{"compound": "FeNbO4", "space_group": "C2/m", "experiment": "FeNbO4 (phase not stated): optical gap = 2.05 eV (indirect, photoelectrolysis quantum efficiency)", "method": "GW (G₀W₀@r2SCAN)", "theoretical bandgap energy [eV]": 3.1}
{"compound": "BaAu2Al3", "space_group": "Cmcm", "method": "DFT (r2SCAN)", "ρλ product along the least favorable axis [×10⁻¹⁶ Ω m²]": 61.0}
{"compound": "ordered Hf1.5Ti0.5Cu", "space_group": "P4mm, No. 99", "method": "DFT (r2SCAN)", "hafnium 5d density of states at the Fermi energy per eV per hafnium atom": 0.38, "titanium 3d density of states at the Fermi energy per eV per titanium atom": 0.53, "copper 3d density of states at the Fermi energy per eV per copper atom": 0.060}
{"compound": "C12H21NO2", "space_group": "P-1, No. 2", "method": "r2SCAN+rVV10 shifted to the HSE06 gap", "n(589 nm) at 54° from c": 1.57, "refractive index for 589 nm light polarised at an angle of 25° to the b-axis": 1.61, "n (λ = 589 nm, E at 33° to a)": 1.77}
{"compound": "RbLiCuF6", "space_group": "Imma", "method": "DFT (r2SCAN)", "hole effective mass along a [mₑ]": 11, "hole effective mass along [010] [mₑ]": 14, "c-axis hole effective mass [mₑ]": 34}
{"compound": "Ge2AsTe6", "space_group": "C2/c, No. 15", "method": "r2SCAN+rVV10", "elastic constant C46 [GPa]": 0.6}
{"compound": "C3H3Cu3I3N3", "space_group": "Pnma", "method": "r2SCAN+rVV10 shifted to the HSE06 gap", "theoretical absorption onset relative to the band gap [eV]": 0.13, "direct absorption onset at α = 10 μm⁻¹ [eV]": 2.32, "direct optical absorption coefficient α at λ = 589 nm [per μm]": 0.67, "ideal solar cell efficiency for a 0.5 μm thick absorber with direct absorption only [%]": 19.2}
{"compound": "ordered Hf0.2Zr0.8Ru", "space_group": "P4/mmm, No. 123", "method": "DFT (r2SCAN)", "atomic volume [Å^3/atom]": 17}